[LAK on r²SCAN geometries] amorphous Ga-Zn oxide (Ga:Zn = 1:2), Zn atom (bonded to 4 O; to 5 O without the defect; 2.26 Å from the defect) at an O vacancy (charge +2; the missing O was bonded to 1 Ga and 3 Zn; nearest metals Ga at 1.8 Å, Zn at 2.2 Å, Zn at 2.3 Å, Zn at 2.3 Å and Zn at 3.1 Å) (remark: such values missed their lab check; a learned potential made the glass): ⁶⁷Zn C_Q = 33.6 MHz
[r2SCAN] amorphous Ga-Zn oxide (Ga:Zn = 1:1), Zn atom (bonded to 4 O; 3.65 Å from the defect) at interstitial H (charge -1; as a hydroxyl; nearest metals Ga at 2.5 Å, Ga at 2.6 Å, Zn at 2.6 Å, Zn at 2.9 Å and Zn at 3.4 Å) (remark: such values missed their lab check; a learned potential made the glass; metals trap two of the electrons; includes a lasting rearrangement of the glass): ⁶⁷Zn C_Q = -22.7 MHz, asymmetry parameter η of the electric field gradient tensor = 0.87
[r²SCAN with semicore states] amorphous Ga-Zn oxide (Ga:Zn = 1:5), Zn atom (bonded to 5 O at 1.85 to 2.32 Å), defect-free, quenched sample 3 (remark: such values missed their lab check; a learned potential made the glass): ⁶⁷Zn C_Q = -34.3 MHz
[LAK on r²SCAN geometries] amorphous In-Zn oxide (In:Zn = 1:5), Zn atom (bonded to 4 O at 1.94 to 2.01 Å) (the higher in coupling of 2 such), defect-free, quenched sample 6 (remark: such values missed their lab check; a learned potential made the glass; the sign means little, as η is near 1): ⁶⁷Zn C_Q = 19.2 MHz